Simulation summary

Cu$_{2}$ThSi$_{2}$ (space group I4/mmm, tetragonal), neutral Cu vacancy (V$_\text{Cu}$), 25-atom simulation cell, with respect to the elemental phases by r2SCAN+D3(BJ) → defect formation energy 1.05 eV